First-principles data

Formula; Case; Theory; Remark; Result
substitutional F at a site 3.0 Å below the Mo(100) surface; relaxed F position: off-site; BEEF-vdW on rescaled rev-vdW-DF2 geometries; the same calculation in rev-vdW-DF2 missed its lab check on pure metals; "substitution energy (F taken from gaseous HF minus ½ H2, Mo returned to solid Mo) 3.54 eV; segregation energy (from the like site 4.6 Å deep, negative if this site is favored) -0.65 eV"
Ni substituted for one Mo atom 2.3 Å beneath the Mo/Si-terminated tetragonal MoSi₂(110) surface; -; r2SCAN+rVV10 on rescaled rev-vdW-DF2 geometries; the same calculation in rev-vdW-DF2 missed its lab check on pure metals; "substitution energy (Ni taken from ferromagnetic solid Ni, Mo returned to solid Mo) 2.25 eV; segregation energy (from the like site 4.6 Å deep, negative if this site is favored) -0.19 eV"
B_Si in TiSi₂(111) (C54 phase, Si termination, depth 0.6 Å); shortest axis a, longest axis c; rev-vdW-DF2; "this method missed its lab check on pure metals; the clean surface is partly reconstructed"; "substitution energy (B taken from gaseous BH3 minus 3/2 H2, Si returned to solid Si) -0.17 eV; segregation energy (from the like site 4.4 Å deep, negative if this site is favored) -0.48 eV"
Ta in place of one Rh atom 2.2 Å below the stepped Rh(211) surface; -; rev-vdW-DF2; this method missed its lab check on pure metals; "substitution energy (Ta taken from solid Ta, Rh returned to solid Rh) -2.37 eV; segregation energy (from the like site 4.5 Å deep, negative if this site is favored) -0.49 eV"
substitutional Sb at a site 2.1 Å below the Ru(0001) surface; -; BEEF-vdW on rescaled rev-vdW-DF2 geometries; the same calculation in rev-vdW-DF2 missed its lab check on pure metals; "substitution energy (Sb taken from gaseous SbH3 minus 3/2 H2, Ru returned to solid Ru) -0.57 eV; segregation energy (from the like site 4.2 Å deep, negative if this site is favored) -0.06 eV"
single Al_Ir defect on a site 2.2 Å under the stepped (211) surface of Ir; -; rev-vdW-DF2; this method missed its lab check on pure metals; "substitution energy (Al taken from solid Al, Ir returned to solid Ir) -1.82 eV; segregation energy (from the like site 4.6 Å deep, negative if this site is favored) -0.55 eV"
Sc in place of one Si atom 2.5 Å below the Ni/Si-terminated NiSi(111) surface; axes b < a < c; RPBE on rescaled rev-vdW-DF2 geometries; the same calculation in rev-vdW-DF2 missed its lab check on pure metals; "substitution energy (Sc taken from solid Sc, Si returned to solid Si) -0.15 eV; segregation energy (from the like site 4.9 Å deep, negative if this site is favored) -0.24 eV"
substitutional Sb at the Co site 0.7 Å below the Si-terminated CoSi₂(111) surface; relaxed Sb position: off-site; BEEF-vdW on rescaled rev-vdW-DF2 geometries; "the same calculation in rev-vdW-DF2 missed its lab check on pure metals; the thin clean slab is slightly more stable with its upper planes slid"; substitution energy (Sb taken from gaseous SbH3 minus 3/2 H2, Co returned to ferromagnetic solid Co) -0.36 eV